| crystal | space group | case | functional | remark | energy relative to the P-6m2 ordering with 33% unlike pairs [meV atom⁻¹] |
|---|---|---|---|---|---|
| CGaNbZr | P-3m1, no. 164 | ordered P3m1 structure with 0% unlike-atom pairs | RPA@r2SCAN | - | 16.60 |
| ordered GaTe0.5Se0.5 | P3m1, no. 156 | ordered P3m1 structure with 33% unlike-atom pairs | MS1 | doubtful: it includes the strain energy of another functional's geometry | 1.258 |